DFT results

LaCN2Cl (P21/m)
functional: PBEsol
remark: doubtful
electron effective mass: 2.03 m_0

TiCoSi (Pnma), -1.5% uniaxial strain along [010]
functional: PET-MAD-S 1.6 (machine-learned potential)
strain energy per atom: 1.366 meV per atom
uniaxial stress σ (positive in tension): -2.298 GPa

CuPt-ordered InGaP2 (R3m), +3% biaxial strain in the (0001) plane
functional: LDA
electron effective mass: 0.09 m_0
measured: InGaP2 (partially ordered, R3m): electron mass = 0.08 m_e (film, from linear shift of interface free-electron to acceptor line in GaAs/InGaP2 heterostructure, magneto-photoluminescence)

CsICl2 (cesium dichloroiodide) (#166)
functional: LDA
remark: without LO-TO splitting
ω_max(Γ): 272 cm⁻¹

PbSiPAs (#160)
functional: LDA
remark: doubtful
hole effective mass (harmonic mean over directions): 0.384 m_0

SnYPI2 (#187), under 6 GPa
functional: r²SCAN+rVV10
lattice parameter a: 4.297 Å
c lattice constant: 10.65 Å
crystal density: 4.802 g/cm^3
average nearest-neighbour interatomic distance: 2.904 Å
⟨d_NN⟩ (Sn site, 6-fold coordination): 3.185 Å

Ga4InP4Sb (#160)
functional: MACE-MPA-0 (machine-learned potential)
VRH shear modulus G: 32.79 GPa
Hill Young's modulus E_H: 84.46 GPa
c11: 109.3 GPa
c12: 40.76 GPa
c13: 42.34 GPa
c33: 129.2 GPa

Na6SbBi (#187), +0.5% axial strain in the [1-100] direction
functional: PBE
remark: without LO-TO splitting
ω_max(Γ): 185 cm⁻¹